Calculated properties

1. GeSb2Se2Te2, sheet: DFT (LDA) (remark: doubtful) electron affinity 4.35 eV
2. (0 0 1)-oriented wolframite-type MgWO4 surface (space group P2/c), 9.9 Å thick layer: DFT (r2SCAN) electron affinity 3.94 eV
3. (0 0 1)-oriented ordered Sn0.5Ge0.5O2 surface (space group P2/c), 5.1 Å thick layer: DFT (r2SCAN) electron affinity 5.77 eV
4. (0 1 0)-oriented AlBN2 surface (space group Pmc2_1), 10.1 Å thick layer: hybrid DFT (HSE06) electron affinity 2.70 eV
5. (1 1 1)-oriented Cu2O surface (space group Pn-3m), 12.2 Å thick layer: DFT-PBEsol electron affinity 4.27 eV [measured: Cu2O (cuprite, Pn-3m): electron affinity = 3.1 eV (300 K, approximate value)]
6. ScGe2SbS5 (space group P3m1), sheet, 1 layer: rVV10 (remark: doubtful) electron affinity 5.71 eV
7. (11-20)-oriented CuPt-ordered InP0.5As0.5 surface (space group R3m), 4.2 Å thick layer: DFT-PBE electron affinity 3.42 eV
8. 2H-WTe2, nanosheet, 1L nanosheet: DFT-PBE electron affinity 3.62 eV
9. (1 0 0)-oriented In3P2Sb surface (space group I-4m2), 6.5 Å thick layer: DFT (LDA) electron affinity 4.85 eV
10. (1 0 0)-oriented ordered PbS0.8Se0.2 surface (space group Immm), 8.6 Å thick layer: AM05 electron affinity 3.36 eV
11. (10-10)-oriented NaLi2H3 surface (space group P-3m1), 5.3 Å thick layer: HSE06@PBE electron affinity 1.84 eV
12. TiGeO4 (space group Cmmm), (010) surface, 16.1 Å film: DFT (r2SCAN) electron affinity 6.44 eV
13. chalcopyrite CdSnP2 (space group I-42d), (110) surface, 4.2 Å film: optB88-vdW electron affinity 4.36 eV [measured: CdSnP2 (chalcopyrite, I-42d): electron affinity = 4.41 eV]
14. CaMg2Bi2 (space group P-3m1), (11-20) surface, 4.8 Å film: hybrid DFT (HSE06) electron affinity 3.11 eV
15. NaSb (space group P21/c), (001) surface, 5.5 Å film: DFT (LDA) electron affinity 2.72 eV
16. (0 0 1)-oriented KF surface (space group Fm-3m), 21.2 Å thick layer: SCAN electron affinity 0.32 eV
17. Al5In3Ga4Te2Se10, nanosheet: hybrid DFT (HSE06) (remark: doubtful) electron affinity 3.54 eV
18. ordered In0.25Ga0.75Se (space group Cm), nanosheet, 1L nanosheet: r2SCAN+D3(BJ) (remark: doubtful) electron affinity 3.89 eV
19. Mn2NiPtCl8, sheet: DFT (r2SCAN) (remark: not the ground state) electron affinity 5.32 eV
20. (10-10)-oriented wurtzite InP surface, 10.8 Å thick layer: DFT (r2SCAN) electron affinity 3.99 eV [measured: InP (F-43m): electron affinity = 4.35 eV]
21. GaAl2P2As (space group Imm2), (010) surface, 11.8 Å film: DFT-PBEsol electron affinity 4.34 eV
22. (0 0 1)-oriented rocksalt AgCl surface (space group Fm-3m), 5.6 Å thick layer: DFT-PBEsol electron affinity 4.57 eV [measured: AgCl (Fm-3m): electron affinity = 3 eV]
23. Al3InGa2TeSe5, nanosheet: DFT-PBEsol (remark: doubtful) electron affinity 3.86 eV
24. (1 1 0)-oriented tetragonal AgInS2 surface, 8.4 Å thick layer: DFT-PBE electron affinity 4.64 eV
25. (0 1 0)-oriented In2GaSb3 surface (space group Imm2), 6.8 Å thick layer: DFT (r2SCAN) electron affinity 4.45 eV
26. Hf2ZrS2Se4 (space group Cm), nanosheet, thickness of 2 layers: DFT (LDA) electron affinity 5.35 eV
27. (1 1 0)-oriented zincblende MgSe surface, 8.4 Å thick layer: rSCAN electron affinity 3.22 eV
28. MgS, (001)-oriented film, thickness ≈ 10 Å: HSE06@PBE electron affinity 2.31 eV
29. 1T-PtSe2, nanosheet, thickness of 2 layers: DFT-PBEsol electron affinity 4.66 eV
30. (11-20)-oriented ordered Cd0.5Zn0.5S surface (space group P3m1), 7.9 Å thick layer: DFT (LDA) electron affinity 4.31 eV
31. (0 1 0)-oriented ordered Sn0.5Si0.5O2 surface (space group Cmmm), 12.9 Å thick layer: DFT-PBEsol electron affinity 5.82 eV
32. (1 0 0)-oriented matlockite PbFCl surface, 10.2 Å thick layer: DFT-PBEsol electron affinity 2.97 eV